1. InGaZnO4 in a low-density amorphous state at 5.53 g/cm³, O atom (of a hydroxyl; neighbours Ga at 2.12 Å (which has 5 O), In at 2.23 Å (6 O), In at 2.27 Å (5 O); H at 0.964 Å; 0.96 Å from the defect) at interstitial H (charge +1; as a hydroxyl; nearest metals In at 2.6 Å, Ga at 2.6 Å, In at 3.0 Å, Ga at 3.0 Å and Zn at 3.5 Å): LAK ΔSCF on r²SCAN geometries (remark: a learned potential made the glass; includes a lasting rearrangement of the glass; without the cell's charged background, about 0.2 eV higher per unit of positive charge) core-level O 1s binding-energy shift (relative to its element's mean in the defect-free film) 1.65 eV